First-principles data

HSE06 hybrid DFT run on Li3SbSSe3 (R3m, rhombohedral) finished: electron effective mass m* = 0.62 m₀
r2SCAN meta-GGA run on Sn2Co4CuMn (P4/mmm, tetragonal) (remark: doubtful: it relaxed to a cell whose proportions differ from the given one's by over 8%) finished: calculated Eg = 0.00 eV
HLE17 run on Cd3GeS3Te (Amm2, orthorhombic), -4.5% biaxial strain in the (001) plane, other dimensions held finished: harmonic mean of the directional hole effective masses = 0.639 m₀
LDA (VWN) run on LaTiP2 (R-3m) finished: density of states N(E) averaged over approximately EF ± 0.2 eV = 0.584 states/eV per atom, Fermi velocity averaged over the Fermi surface = 3.890 10⁵ m/s
SG4 run on In8NiSc2 (P4/mmm, tetragonal) finished: density of states N(E) averaged over approximately EF ± 0.4 eV = 0.416 states/eV per atom
MACE-MPA-0 (machine-learned potential) run on Al3Ni2U (P6/mmm, hexagonal) (remark: not the ground state) finished: volume = 15.6 Å³/atom
GW (G₀W₀@r2SCAN) run on C4H12Br4FeP (F-43m, cubic), at 1 GPa finished: calculated Eg = 4.24 eV
rev-vdW-DF2 run on LiSbO2 (P4/nmm, tetragonal) (remark: without LO-TO splitting) finished: highest Γ-point phonon frequency = 743 1/cm